β-cristobalite silicon(IV) oxide in #122, +1.2% (100) biaxial strain
functional: HSE06+BSE
Eb (lowest direct exciton): 1.341 eV
refractive index at λ = 589 nm from the Bethe–Salpeter equation: 1.512
experiment: unstrained SiO2 (phase not stated): refractive index 1.55 (mean index); unstrained SiO2 (α-quartz, P3121): exciton binding energy 0.6 eV (single crystal, approximate, absorption edge minus first exciton peak)

monoclinic C10H24P2O4 in #12, pressurized to 2 GPa
functional: HSE06+BSE
Eb (lowest direct exciton): 2.716 eV